Calculated properties

* CaCuSi2 [P21/m, No. 11], temperature: 1200, phases: crystal: r²SCAN volume of the crystal at 1200 K, by ab initio dynamics 18.71 Å³ per atom